DFT results

substitutionally Ge-doped InAlP$_2$ (P-4m2, 3.12% of P sites, 6.8×10²⁰ cm⁻³), ordered alloy, periodically repeated neutral dopants, lattice constants fixed at the undoped r2SCAN values, no SOC by LAK on r2SCAN geometries (remark: not checked against measurements) => germanium character of the conduction band edge 1.0 %, minority-spin CBM minus majority-spin CBM 0.012 eV